According to PBE+D3(BJ), Se₄WZr in P2/m has a mean distance from the W site to its 6 nearest neighbours of 2.574 Å.
According to DFT (LDA), B₂NP in P-6m2 has a hole mass (harmonic mean over directions) of 0.096 m_e, a shear modulus (Hill average) of 49.93 GPa, a Young's modulus (Hill average) of 128.1 GPa, an elastic constant C11 of 476.8 GPa and an elastic constant C12 of 240.4 GPa.
According to DFT-PBE, ZrSi2O6 in C222 (+4.5% biaxial strain in the (001) plane) has a volume of 17.9 Å³ per atom.
At the PBE+U level, BCEuRe in Pmmn shows a magnetic moment of 1.74 μB per atom.
According to SCAN, HfZrO4 in C2/m (remark: doubtful: it includes the strain energy of another functional's geometry) has a formation energy of -3.84 eV per atom.
According to DFT (LDA), CoMnSe in F-43m (at the lattice parameters of MnCoTe) has a density of states within about 0.2 eV of the Fermi level of 0.751 states/eV per atom, a mean Fermi velocity of 2.304 10⁵ m/s, a spin polarisation near the Fermi level of 95.37 % and a largest spin moment on one atom of 3.947 μB.
At the DFT-PBEsol level, Al₂InN₃ in P3m1 (-3% [1-100] uniaxial strain) shows an energy relative to the unstrained cell of 8.094 meV/atom and a uniaxial stress, positive in tension of -6.930 GPa.
According to PET-MAD-S 1.6 (machine-learned potential), a nanosheet of ordered Hf₀.₅Ti₀.₅SeTe (biaxial strain ε_∥ = -1%) has an energy relative to the unstrained cell of 1.889 meV/atom and a mean in-plane stress, positive in tension of -0.763 N/m.